monoclinic TaMo3S6Te2 [Cm]
functional: rVV10
atomic volume: 21 Å^3/atom

CuCd2AlS4 [I-4]
functional: r2SCAN
remark: doubtful: two programs disagree under PBEsol
atomic volume: 22 Å^3/atom

VW2Ge3Si3 [I4mm]
functional: PBEsol
atomic volume: 14 Å^3/atom

monoclinic Ag5Sn [C2/m]
functional: PBEsol
atomic volume: 18 Å^3/atom

Fe2BiSbO8 [Immm]
functional: HSE12
remark: not the ground state
atomic volume: 11 Å^3/atom

monoclinic Ba4Ca3MgGe4 [Pm]
functional: PET-OMAD-S (machine-learned potential)
atomic volume: 31 Å^3/atom

TaPtSe5 [Cmcm]
functional: r2SCAN+D3(BJ)
atomic volume: 23 Å^3/atom

rhombohedral Mn3SiGe [R-3m]
functional: PET-OMat-S (machine-learned potential)
atomic volume: 13 Å^3/atom

trigonal VHfNbC3 [P3m1]
functional: r2SCAN
atomic volume: 11 Å^3/atom

orthorhombic Zr3TiVN5 [Imm2]
functional: MACE-MPA-0 (machine-learned potential)
remark: not the ground state
atomic volume: 11 Å^3/atom

CrIr3 [Pm-3m]
functional: r2SCAN+rVV10
atomic volume: 14 Å^3/atom

TaAl [P63/mmc]
functional: PBEsol
atomic volume: 17 Å^3/atom